| formula | symmetry | experiment | theory | theoretical band gap [eV] |
|---|---|---|---|---|
| orthorhombic BaPoO$_3$ | Pna2$_1$, #33 | - | HSE06 | 2.3 |
| ZnNiF6 | P312 | - | HSE06 | 3.9 |
| rhombohedral WTeO$_6$ | R-3, #148 | - | HSE06 | 3.5 |
| rhombohedral Zn$_2$TeSe | R3m, #160 | ZnSe0.5Te0.5 (alloy, F-43m): band gap 2.12 eV | r²SCAN+rVV10 | 1.0 |
| tetragonal Tl$_2$AlF$_5$ | P4/mmm, #123 | - | HSE06 | 4.9 |
| monoclinic Y$_2$HfTe$_5$ | C2/m, #12 | - | HSE06 | 0.8 |
| KCuZrTe3 | Cmcm | - | HSE06 | 0.2 |
| NbAsSe2 | R-3m | - | r2SCAN | 0.0 |